First-principles data

| crystal | system | functional | result |
|---|---|---|---|
| aqueous [Hf(C6H5O7)(OH)(H2O)3] complex | distorted capped trigonal prismatic, singlet, ligand bound by 1 alcohol O and 2 carboxyl O, protonated at carboxyl O; ligand, in any protonation state: citrate | ωB97M-V/SMD//B3LYP-D4 with no outer waters | Wiberg bond order from Hf to the ligand's alcohol O 0.62; smallest Wiberg index between hafnium and a coordinated carboxyl oxygen 0.42; max WBI(Hf–O_carboxyl) 0.56; Hf–hydroxido Wiberg BO 0.81; lowest Hf–H2O bond order (Wiberg) 0.36; largest Wiberg index between hafnium and any aqua ligand 0.37 |
| aqueous [Hf(C2H2O3)(OH)2(H2O)3] complex | pentagonal bipyramidal, singlet, ligand bound by 1 alcohol O and 1 carboxyl O; ligand, in any protonation state: glycolate | ωB97M-V/SMD//B3LYP-D4 with no outer waters | Wiberg bond order from Hf to the ligand's alcohol O 0.69; Wiberg index of the hafnium–carboxyl oxygen bond 0.48; minimum Hf–OH Wiberg bond order 0.73; largest Wiberg index between hafnium and any coordinated OH⁻ 0.83; lowest Hf–H2O bond order (Wiberg) 0.30; largest Wiberg index between hafnium and any aqua ligand 0.31 |